Simulation summary

Crystal	Symmetry	Method	Result
Nb3MnCa3N8	R-3m, rhombohedral	r²SCAN	nearest neighbours (Mn–N) 2.07 Å; nearest neighbours (Nb–N) 2.12 Å; nearest neighbours (Ca–N) 2.39 Å
Na3PdRh3O8	R-3m	r²SCAN	nearest neighbours (Pd–O) 2.03 Å; nearest neighbours (Rh–O) 2.06 Å; nearest neighbours (Na–O) 2.37 Å
La5SrSe6	C2/m, monoclinic	r2SCAN+rVV10	nearest neighbours (La–Se) 3.04 Å; nearest neighbours (Sr–Se) 3.04 Å
EuCrO4(OH)	P21/c	r²SCAN	nearest neighbours (O–H) 0.97 Å; nearest neighbours (Cr–O) 1.62 Å; nearest neighbours (Eu–O) 2.30 Å